DFT results

PBE0-D3(BJ) on r²SCAN+rVV10 geometries run on Al3O3N (amorphous), one H2 molecule, at the migration bottleneck of one glass model, inside a ring with 4 Al and 4 O members, centred 1.89 Å from the nearest atom before gas insertion, tightest contact 1.96 Å from guest H to host O (remark: not checked against measurements; a learned potential made the glass; bonds of the glass change; for the intact gas, which may also react with the glass) finished: energy barrier for permeation from the gas phase to the highest saddle point on the most favourable path through the glass = 2.24 eV, diffusion energy barrier ΔE_diff (top of the easiest pathway through the glass, with the lowest-energy site as zero) = 1.99 eV
PBE0-D3(BJ) on r²SCAN+rVV10 geometries run on OSG (SiCOH) with one methyl group per three Si atoms (modeled as Si30C10O55H30), one Xe atom, at one supercell's bottleneck, with a closest Xe–H contact of 2.77 Å and its centre 0.87 Å from the nearest atom of the empty host (remark: not checked against measurements; the glass is a bond-switching model) finished: energy barrier for permeation from the gas phase to the highest saddle point on the most favourable path through the glass = 0.87 eV, diffusion energy barrier ΔE_diff (top of the easiest pathway through the glass, with the lowest-energy site as zero) = 1.32 eV
r²SCAN+rVV10 run on carbon-bridged OSG (SiCOH) with bridging CH2:O = 1:3 (model Si32C16O48H32), one NH3 molecule (remark: not checked against measurements; the glass is a bond-switching model; in some cells a lower path may be missing, or the top is approximate, as no saddle converged, or what the saddle joins is unconfirmed) finished: median of ETS − E_gas for permeation over 5 cells (TS: highest point of the easiest path through the glass, gas: free-gas reference state) = 0.27 eV, permeation barrier including zero-point energy, from the gas phase to the top of the easiest path through the glass (median over 5 cells) = 0.36 eV, median diffusion barrier over 5 cells (highest point on the lowest-barrier path through the glass, relative to the lowest-energy site) = 0.75 eV, ZPE-corrected Ea for diffusion (energy maximum on the lowest-barrier route through the amorphous solid, relative to the deepest site, median of 5 cells) = 0.79 eV
rev-vdW-DF2 on r²SCAN+rVV10 geometries run on amorphous SiCN:H dielectric whose H atomic fraction is 21% (represented by Si46N32C26H28), one Xe atom, one cell's bottleneck, 9 Si/4 C/5 N ring, center 1.3 Å from nearest pristine-glass atom, min. contact 2.36 Å (Xe–H) (remark: not checked against measurements; the glass is a bond-switching model) finished: energy barrier for permeation from the gas phase to the highest saddle point on the most favourable path through the glass = 4.77 eV, diffusion energy barrier ΔE_diff (top of the easiest pathway through the glass, with the lowest-energy site as zero) = 3.77 eV
r²SCAN+rVV10 run on densified amorphous SiO2, one Ne atom, at one cell's bottleneck, in a ring of 7 Si and 7 O atoms, centred 2.06 Å from the nearest atom of the undisturbed glass, closest contact Ne to O 2.30 Å (remark: not checked against measurements; the glass is a bond-switching model) finished: energy barrier for permeation from the gas phase to the highest saddle point on the most favourable path through the glass = 0.84 eV, diffusion energy barrier ΔE_diff (top of the easiest pathway through the glass, with the lowest-energy site as zero) = 0.98 eV, ΔZPE (permeation barrier) = 0.04 eV
r²SCAN+rVV10 run on Si44N62H26 model of a-SiN:H with 20% hydrogen content, one CO molecule (remark: not checked against measurements; the glass is a bond-switching model; for the intact gas, which may also react with the glass; in some cells what the saddle joins is unconfirmed, or the gas reacts beyond the saddle) finished: median of ETS − E_gas for permeation over 5 cells (TS: highest point of the easiest path through the glass, gas: free-gas reference state) = 2.59 eV, permeation barrier including zero-point energy, from the gas phase to the top of the easiest path through the glass (median over 5 cells) = 2.65 eV, median diffusion barrier over 5 cells (highest point on the lowest-barrier path through the glass, relative to the lowest-energy site) = 2.27 eV, ZPE-corrected Ea for diffusion (energy maximum on the lowest-barrier route through the amorphous solid, relative to the deepest site, median of 5 cells) = 2.29 eV
rev-vdW-DF2 on r²SCAN+rVV10 geometries run on HfSiO4 (amorphous), one He atom, single-cell bottleneck in a ring containing 3 hafnium, 2 silicon and 5 oxygen atoms, center-to-nearest-atom distance 2.01 Å in the pristine glass, closest approach 2.28 Å between He and O (remark: not checked against measurements; a learned potential made the glass) finished: energy barrier for permeation from the gas phase to the highest saddle point on the most favourable path through the glass = 0.53 eV, diffusion energy barrier ΔE_diff (top of the easiest pathway through the glass, with the lowest-energy site as zero) = 0.55 eV
rev-vdW-DF2 on r²SCAN+rVV10 geometries run on Si27C18O45H54 model of porous organosilicate glass (SiCOH) with two methyls for every three silicon atoms, one Ne atom, at one supercell's bottleneck, with a closest Ne–H contact of 2.74 Å and its centre 2.72 Å from the nearest atom of the empty host (remark: not checked against measurements; the glass is a bond-switching model; the top is approximate, as no saddle converged) finished: energy barrier for permeation from the gas phase to the highest saddle point on the most favourable path through the glass = -0.03 eV, diffusion energy barrier ΔE_diff (top of the easiest pathway through the glass, with the lowest-energy site as zero) = 0.03 eV
rev-vdW-DF2 on r²SCAN+rVV10 geometries run on hydrogenated amorphous SiC with 42 atomic percent hydrogen (simulated as Si40C44H60), one Kr atom (remark: not checked against measurements; the glass is a bond-switching model) finished: median of ETS − E_gas for permeation over 5 cells (TS: highest point of the easiest path through the glass, gas: free-gas reference state) = 2.77 eV, median diffusion barrier over 5 cells (highest point on the lowest-barrier path through the glass, relative to the lowest-energy site) = 2.40 eV
rev-vdW-DF2 on r²SCAN+rVV10 geometries run on SiCO glass without hydrogen (carbon content 9 at.%, represented by Si42C10O64), one NO molecule (remark: not checked against measurements; the glass is a bond-switching model; the search can miss sites where the gas takes an electron or reacts; in some cells what the saddle joins is unconfirmed, or the top is approximate, as no saddle converged, or the barrier is only a lower bound for its path) finished: median of ETS − E_gas for permeation over 5 cells (TS: highest point of the easiest path through the glass, gas: free-gas reference state) = 0.44 eV, median diffusion barrier over 5 cells (highest point on the lowest-barrier path through the glass, relative to the lowest-energy site) = 0.79 eV
rev-vdW-DF2 on r²SCAN+rVV10 geometries run on Si22C22O33H66 model of organosilicate glass (SiCOH) with a methyl-to-silicon ratio of 1, one CH4 molecule, diffusion bottleneck in a single cell, its center 1.88 Å from the closest atom of the guest-free glass, closest contact d(H···H) = 2.06 Å (remark: not checked against measurements; the glass is a bond-switching model; what the saddle joins is unconfirmed; the top is approximate, as no saddle converged) finished: energy barrier for permeation from the gas phase to the highest saddle point on the most favourable path through the glass = 0.36 eV, diffusion energy barrier ΔE_diff (top of the easiest pathway through the glass, with the lowest-energy site as zero) = 0.61 eV
PBE0-D3(BJ) on r²SCAN+rVV10 geometries run on BPSG oxide with atomic ratios B/Si = 3/14 and P/Si = 2/14 (simulation cell Si28B6P4O75), one N2 molecule, at the bottleneck window of one cell, a ring made up of 7 Si, 1 B, 3 P and 11 O, centered 2.39 Å from the nearest atom of the guest-free glass, shortest contact r(N···O) = 2.58 Å (remark: not checked against measurements; the glass is a bond-switching model) finished: energy barrier for permeation from the gas phase to the highest saddle point on the most favourable path through the glass = 0.57 eV, diffusion energy barrier ΔE_diff (top of the easiest pathway through the glass, with the lowest-energy site as zero) = 0.80 eV
rev-vdW-DF2 on r²SCAN+rVV10 geometries run on hydrogenated amorphous carbon (a-C:H) with 36% H (modelled as C96H54), one CO molecule, at one cell's bottleneck, in a ring of 17 C atoms, centred 1.63 Å from the nearest atom of the undisturbed glass, closest contact O to H 2.03 Å (remark: not checked against measurements; the glass is a bond-switching model; for the intact gas, which may also react with the glass) finished: energy barrier for permeation from the gas phase to the highest saddle point on the most favourable path through the glass = 1.73 eV, diffusion energy barrier ΔE_diff (top of the easiest pathway through the glass, with the lowest-energy site as zero) = 1.86 eV
rev-vdW-DF2 on r²SCAN+rVV10 geometries run on TiSi2O6 (amorphous), one H2 molecule (remark: not checked against measurements; a learned potential made the glass) finished: median of ETS − E_gas for permeation over 5 cells (TS: highest point of the easiest path through the glass, gas: free-gas reference state) = 0.43 eV
r²SCAN on r²SCAN+rVV10 geometries run on P-doped amorphous SiO2 (PSG) with eight Si atoms for every P atom (simulation cell Si32P4O74), one triplet O2 molecule, diffusion bottleneck in a single cell, its center 2.11 Å from the closest atom of the guest-free glass, closest contact d(O···O) = 2.49 Å (remark: not checked against measurements; the glass is a bond-switching model; the search can miss sites where the gas takes an electron or reacts) finished: energy barrier for permeation from the gas phase to the highest saddle point on the most favourable path through the glass = 0.77 eV, diffusion energy barrier ΔE_diff (top of the easiest pathway through the glass, with the lowest-energy site as zero) = 0.87 eV
r²SCAN+rVV10 run on amorphous Si40O40N18C10H14 cell representing SiOCN with 11 at.% H, one CH4 molecule (remark: not checked against measurements; the glass is a bond-switching model) finished: median of ETS − E_gas for permeation over 5 cells (TS: highest point of the easiest path through the glass, gas: free-gas reference state) = 1.24 eV, permeation barrier including zero-point energy, from the gas phase to the top of the easiest path through the glass (median over 5 cells) = 1.38 eV, median diffusion barrier over 5 cells (highest point on the lowest-barrier path through the glass, relative to the lowest-energy site) = 1.62 eV, ZPE-corrected Ea for diffusion (energy maximum on the lowest-barrier route through the amorphous solid, relative to the deepest site, median of 5 cells) = 1.71 eV
r²SCAN+rVV10 run on sp²-bonded amorphous BN, one H2 molecule, at the migration bottleneck of one glass model, inside a ring with 7 B and 7 N members, centred 2 Å from the nearest atom before gas insertion, tightest contact 1.93 Å from guest H to host N (remark: not checked against measurements; the glass is a bond-switching model; for the intact gas, which may also react with the glass) finished: energy barrier for permeation from the gas phase to the highest saddle point on the most favourable path through the glass = 1.51 eV, diffusion energy barrier ΔE_diff (top of the easiest pathway through the glass, with the lowest-energy site as zero) = 1.70 eV, ΔZPE (permeation barrier) = 0.18 eV
PBE0-D3(BJ) on r²SCAN+rVV10 geometries run on amorphous SiBCN with 8% H (modelled as Si28B24N54C8H10), one HF molecule, at one cell's bottleneck, centred 2.46 Å from the nearest atom of the undisturbed glass, closest contact H to C 1.97 Å (remark: not checked against measurements; the glass is a bond-switching model; for the intact gas, which may also react with the glass; the gas reacts beyond the saddle) finished: energy barrier for permeation from the gas phase to the highest saddle point on the most favourable path through the glass = -0.14 eV, diffusion energy barrier ΔE_diff (top of the easiest pathway through the glass, with the lowest-energy site as zero) = 0.62 eV
PBE0-D3(BJ) on r²SCAN+rVV10 geometries run on hydrogenated amorphous silicon (a-Si:H) containing 10% hydrogen (H12Si108 supercell), one triplet O2 molecule (remark: not checked against measurements; a learned potential made the glass; the search can miss sites where the gas takes an electron or reacts; for the intact gas, which may also react with the glass; may be too low, as a cell with no path isn't counted; in some cells the gas reacts beyond the saddle, or another electronic state may be lower) finished: barrier to permeation (highest point of the easiest path through the glass, relative to the free gas, median from one cell) = 1.39 eV, barrier to diffusion (highest point of the easiest path through the glass, relative to the lowest site, median from one cell) = 1.29 eV
r²SCAN on r²SCAN+rVV10 geometries run on amorphous SiO2 (OH/Si = 1/6, modeled as Si36O75H6), one H2O molecule, at the migration bottleneck of one glass model, inside a ring with 7 Si and 7 O members, centred 1.8 Å from the nearest atom before gas insertion, tightest contact 1.76 Å from guest H to host O (remark: not checked against measurements; the glass is a bond-switching model; a lower path may be missing) finished: energy barrier for permeation from the gas phase to the highest saddle point on the most favourable path through the glass = 0.74 eV, diffusion energy barrier ΔE_diff (top of the easiest pathway through the glass, with the lowest-energy site as zero) = 1.31 eV
r²SCAN on r²SCAN+rVV10 geometries run on hydrogenated amorphous silicon carbonitride (SiCN:H) with 39% H (modelled as Si36N22C28H54), one He atom (remark: not checked against measurements; the glass is a bond-switching model) finished: median of ETS − E_gas for permeation over 5 cells (TS: highest point of the easiest path through the glass, gas: free-gas reference state) = 0.16 eV, median diffusion barrier over 5 cells (highest point on the lowest-barrier path through the glass, relative to the lowest-energy site) = 0.15 eV